Computed values

the gas-phase reaction GaMe2(NH2) → GaMe2 + NH2
functional: PBE0-D3(BJ)
r(Ga-N), leaving ligand, reactant geometry: 1.816 Å
total WMBO to the leaving ligand: 1.05
inverse compliance constant of the breaking bond: 359 N/m
Bader charge of the leaving ligand in the reactant: -0.58 e
D_e (frozen fragment geometries): 402 kJ mol⁻¹

gas-phase reaction GaH3(NH2Me) → GaH3 + MeNH2
functional: PBE0-D3(BJ)
r(Ga-N), leaving ligand, reactant geometry: 2.131 Å
total WMBO to the leaving ligand: 0.45
inverse compliance constant of the breaking bond: 93 N/m
Bader charge of the leaving ligand in the reactant: 0.12 e
D_e (frozen fragment geometries): 124 kJ mol⁻¹

gas-phase reaction GaMe3(NMe3) → GaMe3 + NMe3
functional: PBE0-D3(BJ)
r(Ga-N), leaving ligand, reactant geometry: 2.201 Å
total WMBO to the leaving ligand: 0.37
inverse compliance constant of the breaking bond: 68 N/m
Bader charge of the leaving ligand in the reactant: 0.10 e
D_e (frozen fragment geometries): 112 kJ mol⁻¹

gas-phase reaction GaF3(NH3) → GaF3 + NH3
functional: PBE0-D3(BJ)
r(Ga-N), leaving ligand, reactant geometry: 2.042 Å
total WMBO to the leaving ligand: 0.44
inverse compliance constant of the breaking bond: 137 N/m
Bader charge of the leaving ligand in the reactant: 0.17 e
D_e (frozen fragment geometries): 187 kJ mol⁻¹

gas-phase reaction GaH3(NHMe2) → GaH3 + HNMe2
functional: PBE0-D3(BJ)
r(Ga-N), leaving ligand, reactant geometry: 2.127 Å
total WMBO to the leaving ligand: 0.44
inverse compliance constant of the breaking bond: 97 N/m
Bader charge of the leaving ligand in the reactant: 0.12 e
D_e (frozen fragment geometries): 131 kJ mol⁻¹

gas-phase reaction GaMe2(NiPr2) → GaMe2 + NiPr2
functional: PBE0-D3(BJ)
r(Ga-N), leaving ligand, reactant geometry: 1.829 Å
total WMBO to the leaving ligand: 1.02
inverse compliance constant of the breaking bond: 337 N/m
Bader charge of the leaving ligand in the reactant: -0.54 e
D_e (frozen fragment geometries): 343 kJ mol⁻¹

the gas-phase reaction GaF3(NMe3) → GaF3 + NMe3
functional: PBE0-D3(BJ)
r(Ga-N), leaving ligand, reactant geometry: 2.030 Å
total WMBO to the leaving ligand: 0.44
inverse compliance constant of the breaking bond: 151 N/m
Bader charge of the leaving ligand in the reactant: 0.19 e
D_e (frozen fragment geometries): 223 kJ mol⁻¹